Formula	Space group	System	Theory	Remark	Line energy of an isolated step (extrapolated from terraces 5.8 to 13.4 Å wide) [meV/Å]
cubic Ir	Fm-3m	step along [010] on the (100) surface, not reconstructed, height of one monolayer	RPBE on rescaled PBEsol geometries	the same calculation in r2SCAN+rVV10 missed its lab check	100.6